First-principles data

We ran PET-OMAD-S (machine-learned potential) on orthorhombic PbF<sub>2</sub>(010) (9.6 Å thick film) and found that its surface energy σ is 0.36 J m⁻².
When TiTaN<sub>2</sub>(10-10) (P-3m1) (7.6 Å thick film) is calculated with PET-OMat-S (machine-learned potential), the surface energy σ is 1.57 J m⁻².